Calculated properties

Within PET-OMat-S (machine-learned potential), Mn2AlB2 MAB phase in Cmmm (-0.5% uniaxial strain along [100]) is found to have an E_strained − E_unstrained of 0.272 meV atom⁻¹ and an axial stress under uniaxial loading (tensile positive) of -1.940 GPa.
Ga₂Al₂SbAs₃ in #42 (+1.8% shear strain between [001] and [010]) was studied in PET-OMat-S (machine-learned potential), where its E_strained − E_unstrained equals 1.209 meV atom⁻¹ and its shear stress σ_s equals 0.844 GPa.
Within PBEsol+D3(BJ), a two-dimensional crystal of BiSbTe₃ (+0.5% biaxial strain in its plane) is found to have an E_strained − E_unstrained of 0.332 meV atom⁻¹ and an avg. in-plane σ_2D (tension > 0) of 0.380 N/m.
Within SevenNet-l3i5 (machine-learned potential), Pt3NiSi4 in Pmc21 (-0.75% biaxial strain in the (001) plane) is found to have an E_strained − E_unstrained of 0.998 meV atom⁻¹ and an avg. in-plane stress (+ = tension) of -1.454 GPa.